First-principles data

With ωB97M-V//r2SCAN+rVV10, we obtain for an inhibitor layer of butanethiol (bound by BuSH + NH2* → C4H9S* + NH3) on amorphous Si2N2O surface terminated with 1.7 NH2, 3.4 OH and 3.4 NH groups per nm² (slab cell with a surface area of 1.18 nm²) (remark: r2SCAN+rVV10 missed its lab check on layers' densities and losses; another form might fill its gaps; one patch of a glass that a learned potential made; the slab has a lower form; this layer may not form) a reaction energy per added molecule (from 0.8 to 1.7 per nm²) of -0.18 eV.